First-principles data

dissociative electron capture by LiCl yielding Li⁻ + Cl in the gas phase | B2GP-PLYP-D3(BJ)//ωB97X-D3(BJ) (remark: not checked against measurements) | reaction threshold energy from thermochemistry at 0 K 4.27 eV